First-principles data

| formula | case | method | remark | result |
|---|---|---|---|---|
| clean silver (111) surface | ordered monolayer of the phosphonic acid C6H2F5O3P (R-PO(OH)2 → RPO3H* + ½ H2, R = pentafluorophenyl), coverage 2.78 molecules nm⁻², 1 per surface cell | rev-vdW-DF2 | - | mean number of bonds to the surface 3 per molecule; mean bond length from the molecule's O to the surface's Ag 2.41 Å |
| clean tantalum (110) surface | ordered monolayer of the phosphonic acid C12H27O3P (R-PO(OH)2 → RPO3H* + ½ H2, R = dodecyl), coverage 5.21 molecules nm⁻², 2 per surface cell | rev-vdW-DF2 | - | mean number of bonds to the surface 3 per molecule |
| bare tetragonal SrTiO3(001), SrO-ended | ordered monolayer of the phosphonic acid C6H7O3P (R-PO(OH)2 → RPO3H* + H*, R = phenyl, H* on a surface anion), 2.2 molecules per nm², 2 per cell | rev-vdW-DF2 | protons moved, so the layer isn't quite the equation's product; includes a rearrangement of the surface | mean number of bonds to the surface 5 per molecule; mean bond length from the molecule's O to the surface's Sr 2.61 Å |